Computed values

When a Zn atom (with a share of the trapped electrons; neighbours O at 1.90, 1.93, 1.97 and 2.24 Å; nearest metal Ga at 3.19 Å; 2.46 Å from the defect) at an O vacancy (charge 0; the missing O was bonded to 2 In and 2 Zn; nearest metals In at 1.8 Å, In at 2.2 Å, Zn at 2.5 Å and Zn at 2.6 Å) in amorphous InGaZnO4 of low density (5.24 g/cm³) is calculated with r²SCAN (remark: such values missed their lab check; a learned potential made the glass), the zinc-67 quadrupolar coupling C_Q is 31.3 MHz and the asymmetry parameter η of the electric field gradient tensor is 0.39.